First-principles data

PBE0@PBE predicts that NaLi₂Sb (Fm3̄m, no. 225) has a computed smallest direct gap of 3.002 eV.

r2SCAN predicts that vacancy-ordered double perovskite Rb₂TeBr₆ has a computed smallest direct gap of 2.414 eV.

PBEsol gives antifluorite Li₂Se (uniaxial strain ∥ [001]: +1.6%) a hole mass (harmonic mean over directions) of 0.561 m_e, a shear modulus (Hill average) of 26.52 GPa, a Young's modulus (Hill average) of 63.12 GPa, an energy relative to the unstrained cell of 0.823 meV/atom and a uniaxial stress, positive in tension of 0.965 GPa.

PBE+D3 predicts that B₂PSb (R3m, no. 160) (uniaxial strain ∥ [0001]: +1.5%) (remark: doubtful: the gap is so narrow that the bands may be inverted) has a hole mass (harmonic mean over directions) of 0.260 m_e.